C4H9N7 (space group P21/m, No. 11), pressurized to 8 GPa / HSE06+D3(BJ) (remark: doubtful) / hole effective mass (harmonic mean over directions): 3.807 m_0
BaSP2O8 (space group C2/m, No. 12) / hybrid DFT (HSE06) / density: 3.753 g/cm3 / ⟨d_NN⟩: 1.658 angstrom / length of lattice vector a: 7.970 angstrom / unit-cell edge length b: 5.143 angstrom / lattice parameter c: 7.792 angstrom / β angle of the conventional unit cell: 95.33 °
ScGeNO2 (space group Imma) / MACE-MPA-0 (machine-learned potential) / min. optical phonon freq. at Γ (imag. as negative): -193.1 1/cm
Sn3PtS7Te (space group R3m, No. 160), +3% strain applied along the [0001] axis / hybrid DFT (HSE06) / mean atomic volume: 24.6 Å3/atom
HfFeAuSi2 (space group I-4m2, No. 119) / DFT-PBEsol / compression modulus: 186 GPa
AgAlO2 (space group P63/mmc, No. 194), [0001]–[11-20] shear strain: +2.25% / SOGGA11 (remark: doubtful) / hole effective mass (harmonic mean over directions): 2.993 m_0
Ta2NbSbO10 (space group Pm), +3% biaxial strain in the (010) plane / DFT-PBEsol (remark: doubtful) / hole effective mass (harmonic mean over directions): 5.559 m_0
ordered AuIn0.25Ga0.25Al0.5S2 (space group Amm2, No. 38) / PET-OMat-S+D3(BJ) (machine-learned potential) / mean atomic volume: 21.3 Å3/atom
Zr4N2SbS (space group P-6m2, No. 187) / WC / density of states within about 0.2 eV of the Fermi energy: 0.367 states/eV per atom
CsK5P2 (space group P3m1) / DFT-PBEsol / compression modulus: 15 GPa
CsCaBi (space group P4/nmm, No. 129), pressurized to 3 GPa / DFT (LDA) / G_VRH: 5.98 GPa / modulus of elasticity (Hill average): 16.92 GPa / elastic constant C11: 48.32 GPa / elastic constant C12: 22.44 GPa / elastic constant C13: 26.68 GPa
CsTl2TaSe4 (space group I-42m) / rVV10 (remark: doubtful: it includes the strain energy of another functional's geometry) / E_form: -0.77 eV per atom
ordered Ga0.875Al0.125N (space group Cm, No. 8), pressurized to 8 GPa / DFT (r2SCAN) / hole effective mass (harmonic mean over directions): 0.598 m_0
Au3Ag4 (space group Immm, No. 71) / SevenNet-l3i5 (machine-learned potential) / min. optical phonon freq. at Γ (imag. as negative): 31.21 1/cm
Ta2W3Al2 (space group R-3m, No. 166) / HSEsol+SOC / mean atomic volume: 15.9 Å3/atom
Na2NiO3 (space group C2/m, No. 12), using the Na2PdO3 cell parameters / LDA+U / computed E_g (direct): 1.369 eV
Mg2ScAu2Ga2 (space group R-3m, No. 166) / DFT (r2SCAN) / density of states within about 0.2 eV of the Fermi energy: 0.304 states/eV per atom
Y2TiCu6 (space group P6/mmm) / hybrid DFT (HSE06) (remark: doubtful) / density of states within about 0.2 eV of the Fermi energy: 0.736 states/eV per atom
Nb2GaSn3 (space group Fdd2, No. 43) / HISS+SOC / computed band-gap energy: 0.00 eV
TiNiSi3 (space group Cmmm) / hybrid DFT (HSE06) / E_form: -0.44 eV per atom
Hf5Fe4Ge (space group P4/mmm, No. 123) / DFT-PBEsol / mean atomic volume: 15.5 Å3/atom
PdPt4 (space group C2/m, No. 12) / SevenNet-l3i5 (machine-learned potential) (remark: without LO-TO splitting) / top zone-centre optical mode: 180 1/cm
LaCdPTe (space group R-3m, No. 166) / TASK / hole effective mass (harmonic mean over directions): 1.077 m_0
RhNiAl2 (space group Fm-3m, No. 225) / hybrid DFT (HSE06) / computed band-gap energy: 0.00 eV